We ran DFT-PBEsol on Cu2CrO2 (space group P-3m1) (remark: not the ground state) and found that its density of states within about 0.2 eV of the Fermi level is 0.485 states/eV per atom, its spin polarisation near the Fermi level is 82.10 % and its largest spin moment on one atom is 2.285 μB. When Ba2ZnGa (space group No. 123) is calculated with LAK, the density of states within about 0.2 eV of the Fermi level is 0.762 states/eV per atom and the mean Fermi velocity is 3.858 10⁵ m/s.